bare Ru(0001), C atom (bonded to 3 H and C; one of 2 alike) of intact adsorbed 3-hexyne, coverage 0.99 per nm² | RPBE ΔSCF on r²SCAN+rVV10 geometries (remark: its lab check passed, but had no case like this) | C 1s binding energy (referenced to the Fermi level, calibrated to one measured line): 284.43 eV
a-SiO2 (4.1 OH/nm²), bis(tert-butylimido)bis(dimethylamido)molybdenum adsorbed on a full inhibitor layer of acetic acid (bound by AcOH + OH* → C2H3O2* + H2O; 3.4 per nm²), A = 1.45 nm² per cell | transition-state theory on ωB97M-V//r²SCAN+rVV10 (remark: not checked against measurements; one patch of a glass that a learned potential made; the slab has a lower form; with estimated vibrations) | Arrhenius parameter Ea of molecular desorption at 250 °C: 0.86 eV | decadic logarithm of the molecular desorption rate constant in s⁻¹ at 150 °C: 9.5 | decadic logarithm of the molecular desorption rate constant in s⁻¹ at 250 °C: 11.4 | decadic logarithm of the molecular desorption rate constant in s⁻¹ at 350 °C: 12.7
gas-phase ion-pair formation e⁻ + WCl5(PMe3) → WCl4(PMe3)⁺ + Cl⁻ + e⁻ | B2GP-PLYP-D3(BJ)//ωB97X-D3(BJ) (remark: not checked against measurements) | Eth (thermochemical, 0 K): 6.52 eV
perovskite BaTiO3 with 2 Y for Ba and 1 Ba vacancy in 8 formula units, lowest arrangement found, stress-free, space group P4mm | r²SCAN+rVV10 (remark: not checked against measurements; functionals give different forms of the perovskite cell) | effective coordination number (ECN) of yttrium: 7.7 | largest yttrium shift from the ideal position: 0.89 Å | mean titanium–ligand distance: 1.907 Å | length of the shortest bond to any titanium atom: 1.787 Å | effective coordination number (ECN) of titanium: 4.7 | largest titanium shift from the ideal position: 0.36 Å
wurtzite AlN, carbon interstitial, charge +1, spin 1/2, about Cs symmetry, nucleus: N with 4 Al at 1.86 to 1.91 Å, 3.73 Å from the atom with the most spin, mean of 2 alike | HSE06 | ¹⁴N isotropic hyperfine coupling constant: 3.90 MHz | dipolar hyperfine coupling T of ¹⁴N (A∥ = A_iso + 2T): 0.90 MHz | spin density integrated over the atom's Voronoi cell: 0.015 electrons | PAW-sphere s spin population of the atom: 0.002 electrons | PAW-sphere p spin population of the atom: 0.009 electrons
the reaction HCO* → CO* + H* on Co(0001) | harmonic transition-state theory on r²SCAN+rVV10//rev-vdW-DF2 (remark: the same calculation in rev-vdW-DF2 missed its lab check on barriers; the saddle is mainly another motion than the bond's breaking) | log10 of the rate constant of the forward reaction in s⁻¹ at 200 °C: 10.7 | log10 of the rate constant of the forward reaction in s⁻¹ at 300 °C: 11.2 | log10 of the rate constant of the forward reaction in s⁻¹ at 400 °C: 11.5 | base-10 logarithm of the per-site reverse rate constant in s⁻¹ at 300 °C and unit coverages: 0.9
Pd cluster with 2 atoms on W(110), lowest-energy isomer identified, without surface reaction | r²SCAN+rVV10 (remark: this method missed its lab check; this method wrongly makes the bulk metal magnetic) | E/atom above the bulk metal: -0.64 eV
Sr2Pd2Al [Fdd2], r2SCAN structure, axes c < a < b | HSE06 + Boltzmann transport with a constant relaxation time (remark: the same calculation in r2SCAN missed its lab check on Hall coefficients for a constant mean free path; the mean Hall coefficient's sign depends on the scattering that is assumed) | ordinary Hall effect (OHE) coefficient in a weak a-axis magnetic field at 295 K (negative for electrons): -10.7 ×10⁻¹⁰ m³/C | normal Hall coefficient at 295 K (low field along b, negative for n-type conduction): -3.98 ×10⁻¹⁰ m³/C | low-field ordinary Hall coefficient RH at 295 K for B ∥ c: -16.0 ×10⁻¹⁰ m³/C | direction-averaged ordinary low-field Hall coefficient RH at 295 K (negative for electrons): -10.2 ×10⁻¹⁰ m³/C
the gas-phase ion-pair formation e⁻ + PdH(acac) → Pd(acac)⁺ + H⁻ + e⁻, acac: acetylacetonato | ωB97M-V//ωB97X-D3(BJ) (remark: not checked against measurements) | Eth (thermochemical, 0 K): 9.06 eV
amorphous indium gallium zinc oxide with an atomic ratio of In:Ga:Zn = 1:3:6, Ga atom (neighbours O at 1.84, 1.87 and 1.91 Å; H at 1.57 Å; nearest metal Ga at 2.98 Å; 1.57 Å from the defect) at interstitial H (charge -1; as H on metal; nearest metals Ga at 1.6 Å, In at 2.4 Å, Zn at 2.9 Å, Ga at 2.9 Å and Ga at 3.0 Å) | r²SCAN ΔSCF (remark: not checked against measurements; a learned potential made the glass; usually not the lowest form at this charge; without the cell's charged background, about 0.2 eV higher per unit of positive charge) | Ga 2p chemical shift in binding energy, referenced to the average of all Ga sites in the defect-free film: 0.19 eV
first transition state in the aqueous cleavage of the Sn-O bond of Sn(OH)3-OZn(OH)(H2O)2 (a cluster model of an oxide of In, Ga, Zn or Sn, such as IGZO or ITO) by HF with H3O⁺, 3 further explicit waters, etchant at 1 mol/L, its parts already together, a path on which the metal first binds the new group; at this point: Sn-F forms | ωB97M-V/SMD//B3LYP-D4 | bond order (Wiberg) of the Sn–O linkage to the departing fragment: 0.58 | partial charge on the central Sn from IAO population analysis: 1.97 e | net atomic charge of the leaving O from IAO population analysis: -0.96 e | Sn-F Wiberg bond order (forming bond): 0.07
zinc-blende InP [F-43m], B on In's site, neutral, 1e20 defects/cm³, 300 K, relaxation-time approximation | PBEsol (partly with r²SCAN force constants) + T-matrix and Boltzmann transport (remark: the same calculation in r2SCAN missed its lab check) | frequency at which the cumulative κL reaches 50% of its total: 1.1 THz | Λph at 50% cumulative κph: 470 nm